crystal; space group; method; remark; result
tetradymite-type Sb2Te2Se; R-3m, No. 166; r2SCAN+SOC; The undoped crystal's own electrons and holes change the coefficient by 10 μV/K or more up to 10¹⁸ per cm³ at 300 K, up to 10¹⁹ at 600 K and up to 10²⁰ at 900 K, and the second set's often at heavier doping and lower temperature too. Those values hang on the gap, and on giving electrons and holes the same relaxation time. r2SCAN usually makes a gap too narrow. HSE06 gives these bands a gap of 0.03 eV; "intrinsic Seebeck coefficient at 600 K 3 μV/K; intrinsic Seebeck coefficient at 900 K 16 μV/K"
Na2Se2; P63/mmc, No. 194; r2SCAN+SOC; The undoped crystal's own electrons and holes change the coefficient by 10 μV/K or more up to 10¹⁸ per cm³ at 600 K and up to 10¹⁹ at 900 K, and the second set's often at heavier doping and lower temperature too. Those values, of which some even have their sign reversed, hang on the gap, and on giving electrons and holes the same relaxation time. r2SCAN usually makes a gap too narrow. HSE06 gives these bands a gap of 1.27 eV; intrinsic Seebeck coefficient along the c axis at 900 K -232 μV/K
B1 CaPo; -; HSE06+SOC; -; intrinsic Seebeck coefficient at 600 K -59 μV/K
BaLaAgTeS2; Cmcm, No. 63; HSE06+SOC; -; intrinsic Seebeck coefficient at 900 K 24 μV/K
Ge2TeS; P21/m, No. 11; HSE06+SOC; -; "Seebeck coefficient S of the undoped material at 600 K along the principal axis of lowest conductivity 118 μV/K; Seebeck coefficient S of the undoped material at 900 K along the principal axis of lowest conductivity -74 μV/K"
LaYCu2O2Te2; P4mm; r2SCAN+SOC; -; "intrinsic Seebeck coefficient along the a axis at 600 K 676 μV/K; intrinsic Seebeck coefficient along the c axis at 600 K -940 μV/K"
Be2Si2As3P; C2, No. 5; r2SCAN+SOC; -; intrinsic Seebeck coefficient at 600 K 10 μV/K
CsGa7; R-3m; HSE06+SOC; -; "intrinsic Seebeck coefficient along the a axis at 300 K -34 μV/K; intrinsic Seebeck coefficient along the a axis at 900 K -49 μV/K"
Ba2TeSe; Pmmn; HSE06+SOC; -; "intrinsic Seebeck coefficient along the a axis at 900 K -599 μV/K; thermopower S (undoped, b direction, 900 K) -263 μV/K; intrinsic Seebeck coefficient along the c axis at 900 K -792 μV/K"
beta-InSe; -; HSE06+SOC; -; "intrinsic Seebeck coefficient along the c axis at 600 K -49 μV/K; intrinsic Seebeck coefficient along the c axis at 900 K -37 μV/K"
MgCd4Se5; R3m; r2SCAN+SOC; -; "intrinsic Seebeck coefficient along the a axis at 600 K -734 μV/K; intrinsic Seebeck coefficient along the c axis at 600 K -1022 μV/K"
Ba3SnO; Imma, No. 74; r2SCAN+SOC; The undoped crystal's own electrons and holes change the coefficient by 10 μV/K or more up to 10¹⁹ per cm³ at 300 K, up to 10²⁰ at 600 K and up to 10²⁰ at 900 K, and the second set's often at heavier doping and lower temperature too. Those values hang on the gap, and on giving electrons and holes the same relaxation time. r2SCAN can close a real gap; intrinsic Seebeck coefficient along the c axis at 300 K 1 μV/K
NbSiSb; P4/nmm, No. 129; r2SCAN+SOC; The undoped crystal's own electrons and holes change the coefficient by 10 μV/K or more up to 10²¹ per cm³ at 300 K, up to 10²¹ at 600 K and up to 10²¹ at 900 K, and the second set's often at heavier doping and lower temperature too. Those values, of which some even have their sign reversed, hang on the overlap, and on giving electrons and holes the same relaxation time. HSE06 gives these bands no gap; intrinsic Seebeck coefficient along the c axis at 300 K -5 μV/K
FeSi4P4; P1, No. 1; r2SCAN+SOC; The undoped crystal's own electrons and holes change the coefficient by 10 μV/K or more up to 10¹⁸ per cm³ at 900 K, and the second set's often at heavier doping and lower temperature too. Those values hang on the gap, and on giving electrons and holes the same relaxation time. r2SCAN usually makes a gap too narrow. HSE06 gives these bands a gap of 1.76 eV; Seebeck coefficient S of the undoped material at 600 K along the principal axis of lowest conductivity 183 μV/K
CaPtGe2; Immm, No. 71; HSE06+SOC; -; intrinsic Seebeck coefficient along the a axis at 900 K -1 μV/K
Ag2HgSnSe2S2; Fmm2, No. 42; HSE06+SOC; -; "intrinsic Seebeck coefficient along the c axis at 300 K -795 μV/K; intrinsic Seebeck coefficient along the c axis at 600 K -408 μV/K; intrinsic Seebeck coefficient along the c axis at 900 K -276 μV/K"
alpha-LaS2; -; HSE06+SOC; -; intrinsic Seebeck coefficient at 600 K -154 μV/K
NiPd3S4; P42/m, No. 84; HSE06+SOC; -; "intrinsic Seebeck coefficient along the a axis at 600 K -425 μV/K; intrinsic Seebeck coefficient along the a axis at 900 K -405 μV/K; intrinsic Seebeck coefficient along the c axis at 600 K 269 μV/K; intrinsic Seebeck coefficient along the c axis at 900 K -61 μV/K"
Y6PdBr10; P-1, No. 2; r2SCAN+SOC; The undoped crystal's own electrons and holes change the coefficient by 10 μV/K or more up to 10¹⁹ per cm³ at 600 K and up to 10²⁰ at 900 K, and the second set's often at heavier doping and lower temperature too. Those values, of which some even have their sign reversed, hang on the gap, and on giving electrons and holes the same relaxation time. r2SCAN usually makes a gap too narrow. HSE06 gives these bands a gap of 0.72 eV; thermoelectric power of the undoped crystal along its second-best conducting axis at 300 K -169 μV/K
NaBeSb; P63/mmc, No. 194; HSE06+SOC; -; intrinsic Seebeck coefficient along the a axis at 600 K 427 μV/K
Ge2TeSe; R-3m, No. 166; HSE06+SOC; -; "intrinsic Seebeck coefficient at 300 K 376 μV/K; intrinsic Seebeck coefficient at 600 K 176 μV/K; intrinsic Seebeck coefficient at 900 K 83 μV/K"
BaMg2Sn2; P4/nmm, No. 129; HSE06+SOC; -; "intrinsic Seebeck coefficient at 300 K 3 μV/K; intrinsic Seebeck coefficient at 600 K 3 μV/K; intrinsic Seebeck coefficient at 900 K -2 μV/K"
InS; P-6m2; r2SCAN+SOC; -; "intrinsic Seebeck coefficient along the a axis at 600 K -894 μV/K; intrinsic Seebeck coefficient along the c axis at 600 K 33 μV/K; intrinsic Seebeck coefficient along the c axis at 900 K 33 μV/K"
hexagonal Ge2Sb2Te5; -; r2SCAN+SOC; The undoped crystal's own electrons and holes change the coefficient by 10 μV/K or more up to 10¹⁹ per cm³ at 300 K, up to 10²⁰ at 600 K and up to 10²⁰ at 900 K, and the second set's often at heavier doping and lower temperature too. Those values, of which some even have their sign reversed, hang on the gap, and on giving electrons and holes the same relaxation time. r2SCAN usually makes a gap too narrow; "intrinsic Seebeck coefficient at 600 K 14 μV/K; intrinsic Seebeck coefficient at 900 K -9 μV/K"
BiRe2O6; C2/c, No. 15; HSE06+SOC; -; intrinsic Seebeck coefficient at 300 K -13 μV/K
Ag2ZnIn2S5; Cm, No. 8; r2SCAN+SOC; The undoped crystal's own electrons and holes change the coefficient by 10 μV/K or more up to 10¹⁸ per cm³ at 600 K and up to 10¹⁹ at 900 K, and the second set's often at heavier doping and lower temperature too. Those values, of which some even have their sign reversed, hang on the gap, and on giving electrons and holes the same relaxation time. r2SCAN usually makes a gap too narrow. HSE06 gives these bands a gap of 1.25 eV; "Seebeck coefficient along the most conductive principal axis at 300 K without doping -285 μV/K; thermoelectric power of the undoped crystal along its second-best conducting axis at 300 K -902 μV/K"
SrZnSb2; Pnma; r2SCAN+SOC; The undoped crystal's own electrons and holes change the coefficient by 10 μV/K or more up to 10²⁰ per cm³ at 300 K, up to 10²⁰ at 600 K and up to 10²¹ at 900 K, and the second set's often at heavier doping and lower temperature too. Those values, of which some even have their sign reversed, hang on the overlap, and on giving electrons and holes the same relaxation time. r2SCAN can close a real gap; "intrinsic Seebeck coefficient along the c axis at 300 K 77 μV/K; intrinsic Seebeck coefficient along the c axis at 600 K 30 μV/K; intrinsic Seebeck coefficient along the c axis at 900 K -22 μV/K"
In4Sb2S9; P-3c1; r2SCAN+SOC; The undoped crystal's own electrons and holes change the coefficient by 10 μV/K or more up to 10¹⁸ per cm³ at 900 K, and the second set's often at heavier doping and lower temperature too. Those values hang on the gap, and on giving electrons and holes the same relaxation time. r2SCAN usually makes a gap too narrow. HSE06 gives these bands a gap of 1.43 eV; "intrinsic Seebeck coefficient at 600 K -297 μV/K; intrinsic Seebeck coefficient at 900 K -248 μV/K"
ZrGeTe; P4/nmm, No. 129; r2SCAN+SOC; The undoped crystal's own electrons and holes change the coefficient by 10 μV/K or more up to 10²¹ per cm³ at 300 K, up to 10²¹ at 600 K and up to 10²¹ at 900 K, and the second set's often at heavier doping and lower temperature too. Those values, of which some even have their sign reversed, hang on the overlap, and on giving electrons and holes the same relaxation time. r2SCAN can close a real gap. HSE06 gives these bands no gap; "intrinsic Seebeck coefficient at 300 K 0 μV/K; intrinsic Seebeck coefficient at 600 K -1 μV/K; intrinsic Seebeck coefficient at 900 K 1 μV/K"
rhombohedral Bi2Se3; -; HSE06+SOC; -; "intrinsic Seebeck coefficient along the a axis at 900 K -67 μV/K; intrinsic Seebeck coefficient along the c axis at 300 K 3 μV/K; intrinsic Seebeck coefficient along the c axis at 600 K 78 μV/K"
Ba2SnSbP; P21/m, No. 11; HSE06+SOC; -; thermoelectric power of the undoped crystal along its second-best conducting axis at 300 K -64 μV/K
IrTaO4; I41md, No. 109; r2SCAN+SOC; The undoped crystal's own electrons and holes change the coefficient by 10 μV/K or more up to 10¹⁸ per cm³ at 900 K, and the second set's often at heavier doping and lower temperature too. Those values hang on the gap, and on giving electrons and holes the same relaxation time. r2SCAN usually makes a gap too narrow. HSE06 gives these bands a gap of 2.34 eV; intrinsic Seebeck coefficient at 600 K -49 μV/K